rock-salt scandium monoantimonide, spin-restricted by r²SCAN → theoretical density 5.44 g/cc, crystal binding energy relative to isolated atoms 4.41 eV per atom, Fermi-level density of states 0.144 per eV per atom; vs measured: ScSb (Fm-3m): cohesive energy 774 kJ/mol (heats of formation)
orthorhombic AgSbS (No. 62) by r²SCAN → theoretical density 5.34 g/cc, energy relative to competing phases 39 meV/atom, crystal binding energy relative to isolated atoms 2.93 eV per atom
trigonal Ba2La3Ti3NbO15 (No. 158) by r²SCAN → theoretical density 6.10 g/cc, energy relative to competing phases 7 meV/atom, crystal binding energy relative to isolated atoms 6.79 eV per atom
gallium mononitride by r²SCAN → theoretical density 6.11 g/cc, crystal binding energy relative to isolated atoms 4.47 eV per atom; vs measured: density 6.1 g/cm³ (298 K), cohesive energy 4.48 eV per atom (wurtzite)
Cd2Si2As3P (C2) by r²SCAN → theoretical density 4.80 g/cc, energy relative to competing phases 3 meV/atom
monoclinic TiMo5 (No. 12) by r²SCAN → theoretical density 9.36 g/cc, energy relative to competing phases 2 meV/atom, crystal binding energy relative to isolated atoms 5.57 eV per atom, Fermi-level density of states 0.53 per eV per atom
CeNiCu (C2/m) by r²SCAN → theoretical density 8.30 g/cc, energy relative to competing phases 58 meV/atom, crystal binding energy relative to isolated atoms 4.39 eV per atom, Fermi-level density of states 0.96 per eV per atom
L12 zirconium trialuminide (No. 221) by r²SCAN → theoretical density 4.19 g/cc, energy relative to competing phases 24 meV/atom, crystal binding energy relative to isolated atoms 4.62 eV per atom, Fermi-level density of states 0.42 per eV per atom; vs measured: ZrAl3 (I4/mmm): density 4.098 g/cm³ (X-ray density)
triclinic FeAl7Si8O28 (No. 1) by r²SCAN → theoretical density 3.26 g/cc, energy relative to competing phases 18 meV/atom, crystal binding energy relative to isolated atoms 6.38 eV per atom
tetragonal Na2HgO2 (No. 139) by r²SCAN → theoretical density 6.06 g/cc, energy relative to competing phases -143 meV/atom, crystal binding energy relative to isolated atoms 2.87 eV per atom
trigonal Ca5Nb4O15 (No. 164) by r2SCAN+rVV10 → theoretical density 4.48 g/cc, energy relative to competing phases 93 meV/atom, crystal binding energy relative to isolated atoms 6.54 eV per atom
triclinic La3NbSi6O18 (No. 1) by r²SCAN → theoretical density 4.12 g/cc, crystal binding energy relative to isolated atoms 6.64 eV per atom
monoclinic Ni12Pd12Si24C (No. 6), spin-restricted by r²SCAN → theoretical density 6.80 g/cc, crystal binding energy relative to isolated atoms 5.00 eV per atom, Fermi-level density of states 0.278 per eV per atom
tetragonal MgTiNi (No. 129) by r²SCAN → theoretical density 4.62 g/cc, energy relative to competing phases 42 meV/atom, crystal binding energy relative to isolated atoms 3.91 eV per atom, Fermi-level density of states 0.86 per eV per atom
orthorhombic Ti3Zn2Ga (No. 65) by r²SCAN → theoretical density 6.16 g/cc, energy relative to competing phases 12 meV/atom, crystal binding energy relative to isolated atoms 3.67 eV per atom, Fermi-level density of states 0.43 per eV per atom
monoclinic Cd2Ge2As3P (No. 5) by r2SCAN+rVV10 → theoretical density 5.37 g/cc, energy relative to competing phases 2 meV/atom, crystal binding energy relative to isolated atoms 3.08 eV per atom
tetragonal CdZnGe2As4 (No. 82) by r²SCAN → theoretical density 5.41 g/cc, energy relative to competing phases 10 meV/atom, crystal binding energy relative to isolated atoms 2.90 eV per atom
orthorhombic SnSb2O6 (No. 62), spin-restricted by r²SCAN → theoretical density 6.34 g/cc, crystal binding energy relative to isolated atoms 4.26 eV per atom
MgScAlO4 (R3m) by r²SCAN → theoretical density 3.54 g/cc, energy relative to competing phases 54 meV/atom, crystal binding energy relative to isolated atoms 6.33 eV per atom
hexagonal Sc2BiTe (No. 187) by r2SCAN+rVV10 → theoretical density 6.71 g/cc, energy relative to competing phases -17 meV/atom, crystal binding energy relative to isolated atoms 4.50 eV per atom, Fermi-level density of states 0.46 per eV per atom
triclinic In24HfAs7Se24 (No. 1) by r2SCAN+rVV10 → theoretical density 5.44 g/cc, energy relative to competing phases 111 meV/atom, crystal binding energy relative to isolated atoms 3.32 eV per atom
tetragonal Y5AlS4 (No. 87) by r2SCAN+rVV10 → theoretical density 4.48 g/cc, energy relative to competing phases 37 meV/atom, crystal binding energy relative to isolated atoms 5.68 eV per atom, Fermi-level density of states 0.29 per eV per atom
orthorhombic LaCu3 (No. 63) by r²SCAN → theoretical density 7.73 g/cc, energy relative to competing phases 24 meV/atom, crystal binding energy relative to isolated atoms 4.04 eV per atom, Fermi-level density of states 0.51 per eV per atom
cubic NbSi (No. 225), spin-restricted by r²SCAN → theoretical density 5.92 g/cc, crystal binding energy relative to isolated atoms 5.79 eV per atom, Fermi-level density of states 0.63 per eV per atom
hexagonal YPt2Al (No. 194) by r²SCAN → theoretical density 11.27 g/cc, energy relative to competing phases 18 meV/atom, crystal binding energy relative to isolated atoms 6.03 eV per atom, Fermi-level density of states 0.49 per eV per atom
CsNdZnTe3 (Cmcm) by r²SCAN → theoretical density 5.21 g/cc, energy relative to competing phases -9 meV/atom; vs measured: density 5.45 g/cm³ (orthorhombic, 153 K, calculated from X-ray cell)
chalcopyrite AISe by r2SCAN+rVV10 → theoretical density 5.73 g/cc, energy relative to competing phases -18 meV/atom, crystal binding energy relative to isolated atoms 3.30 eV per atom; vs measured: density 5.81 g/cm³ (chalcopyrite, X-ray), cohesive energy 3.122 eV per atom (mass spectrometry)
AlB2-type zirconium boride by LDA → theoretical density 6.32 g/cc, energy relative to competing phases -292 meV/atom, Fermi-level density of states 0.09 per eV per atom; vs measured: density 6.1 g/cm³ (hexagonal, hP3)
tetragonal zirconium silicon telluride (No. 129) by r2SCAN+rVV10 → theoretical density 6.10 g/cc, energy relative to competing phases -43 meV/atom, crystal binding energy relative to isolated atoms 5.33 eV per atom, Fermi-level density of states 0.21 per eV per atom; vs measured: density 6.309 g/cm³ (tetragonal, X-ray density from lattice parameters)
triclinic Cu16Hg8AuSi7Te24S8 (No. 1) by r2SCAN+rVV10 → theoretical density 6.49 g/cc, crystal binding energy relative to isolated atoms 3.21 eV per atom, Fermi-level density of states 0.17 per eV per atom
tetragonal AgIn2AlSb2Te2 (No. 115) by r2SCAN+rVV10 → theoretical density 5.49 g/cc, energy relative to competing phases 37 meV/atom, crystal binding energy relative to isolated atoms 3.11 eV per atom
trigonal Bi2NiO6 (No. 150) by r2SCAN+rVV10 → theoretical density 8.45 g/cc, energy relative to competing phases 33 meV/atom, crystal binding energy relative to isolated atoms 4.08 eV per atom